DFT results

crystal  case  method  remark  result
nickel at the coincidence-lattice interface of copper (111) with the (0001) face of β-phase Si3N4  lowest-energy site, one solute atom per 0.50 nm², 9:1 surface unit cell match, twist angle 0°, Si3N4 strain -0.3% and -0.3%  r2SCAN  an idealized interface, with no sites tried inside the Si3N4  d_min(Ni-N) at the Ni solute 1.95 angstrom; d_min(Ni-Si) at the Ni solute 2.36 angstrom; d_min(Ni-Cu) at the Ni solute 2.42 angstrom; Bader partial charge of the Ni impurity atom 0.03 e; atomic magnetic moment of the Ni solute, Hirshfeld partitioning 0.00 Bohr magnetons; Voronoi cell volume of the Ni solute 11.8 Å³
Ni segregant at the N-terminated Cu(111)/WC-type TaN(0001) coincidence interface  lowest-energy site, one solute atom per 0.66 nm², 4:3 surface unit cell match, twist angle 30°, TaN strain -0.6% and -0.6%  r2SCAN  an idealized interface, with no sites tried inside the TaN  d_min(Ni-N) at the Ni solute 2.00 angstrom; d_min(Ni-Cu) at the Ni solute 2.47 angstrom; Bader partial charge of the Ni impurity atom 0.33 e; atomic magnetic moment of the Ni solute, Hirshfeld partitioning 0.00 Bohr magnetons; Voronoi cell volume of the Ni solute 10.6 Å³